Computed values

compound & space group & method & ΔE$_f$ [eV/atom] \\
\hline
HfTe & P$\bar{6}$m2 & r²SCAN+rVV10 & -0.81 \\
Cu2HgTiSe4 & I-42m & DFT-r2SCAN & -0.58 \\
LaFeGe$_2$O$_7$ & P2$_1$/c & r²SCAN+U & -2.36 \\
KAlSn$_5$ & C2 & r²SCAN+rVV10 & -0.11 \\
Ba$_9$AgCd$_4$Sb$_9$ & Pmc2$_1$ & r²SCAN+rVV10 & -1.04 \\
IrSiP & Pmn2$_1$ & DFT-r2SCAN & -0.64 \\
SbPO4 & P21/m & r²SCAN+rVV10 & -2.07 \\
V$_3$C$_2$H & R$\bar{3}$m & DFT-PBEsol & -0.53 \\